| crystal | space group | case | theory | remark | result |
|---|---|---|---|---|---|
| HfNbAlC | P-3m1 | P-3m1 configuration, 17% heteroatomic pairs | PET-MAD-S 1.6 (machine-learned potential) | - | formation energy -0.70 eV/atom |
| Gd2ReC2 | Pnma | - | PBE+U | - | net magnetization 2.86 μ_B/atom |
| LiCo3C | Pm-3m | spins ferromagnetic | LDA | - | net magnetization 0.39 μ_B/atom |
| In2GaSb3 | P3m1 | - | PBEsol | - | c33 86.58 GPa; c44 20.41 GPa; Hill-averaged Poisson ratio 0.284; empirical-model Hv 3.433 GPa; longitudinal wave velocity of the polycrystalline aggregate 3.653 km s⁻¹; shear sound speed (polycrystalline) 2.007 km s⁻¹ |
| AuPd9In2 | Cmmm | under an applied pressure of 6 GPa | r2SCAN | - | volume per atom 15.4 Å³ per atom |
| TiPt2Pd | P4mm | - | MACE-MPA-0 (machine-learned potential) | without LO-TO splitting | ω_max(Γ) 235 cm⁻¹ |
| Fe2PtNi | Cmmm | -1% uniaxial strain along [001] | PBEsol | - | average DOS within approximately ±0.2 eV of the Fermi level 0.635 states/eV per atom; mean Fermi speed 4.343 10⁵ m/s; spin polarisation in the vicinity of the Fermi level -48.16 %; maximum local spin moment 2.800 Bohr magnetons |
| IrCo4Si10 | I4/mmm | - | GFN1-xTB (tight binding) | - | bulk modulus B 167 GPa |
| NiRu | R-3m | - | MACE-MPA-0 (machine-learned potential) | - | formation energy 0.17 eV/atom |
| TiRu3O8 | C2/m | - | GFN1-xTB (tight binding) | - | shear modulus (VRH average) 59.51 GPa; isotropic Young's modulus in the Voigt–Reuss–Hill (VRH) scheme 158.5 GPa; Hill-averaged Poisson ratio 0.332; longitudinal wave velocity of the polycrystalline aggregate 6.027 km s⁻¹; shear sound speed (polycrystalline) 3.023 km s⁻¹; Debye temperature from elastic constants 465.8 K |
| Hg2BiCl | R3m | under an applied pressure of 1 GPa | PBE | - | volume per atom 36.1 Å³ per atom |
| TaNbRu2 | I4/mmm | under an applied pressure of 7.5 GPa | PBE | - | average DOS within approximately ±0.2 eV of the Fermi level 1.069 states/eV per atom; mean Fermi speed 4.188 10⁵ m/s |